Calculated properties

DFT-HSE06 predicts that Er1 I6 K2 Rb1 [No. 146] has a net magnetic moment of 0.30 μB/atom. DFT-HSE06 gives La6 Mo1 O12 [No. 148] ((10-10) plane strained biaxially by -0.75%) a computed band gap of 3.70 eV.